DFT results

compound & system & theory & remark & activation barrier from reactants adsorbed at infinite separation [eV] \\
\hline
reaction Ru(PhEt)(chd)* + O* → Ru(cyclo[C(CHCH3)CHCHCHCHCH])(chd)* + OH* on Ru(10-11) & PhEt: ethylbenzene, chd: 1,3-cyclohexadiene & rev-vdW-DF2 & this method missed its lab check & 1.62 \\